First-principles data

originally bare NbN(100) in which 2.6 N per nm² were replaced by 3 F apiece, 0.78 nm² cell; r²SCAN+rVV10 (remark: from a provisional projection); mean ICOHP per F-Nb bond, added F with 1 Nb neighbors -6.60 eV; avg. F-Nb bond order from ICOBI, added F on 1 Nb 0.82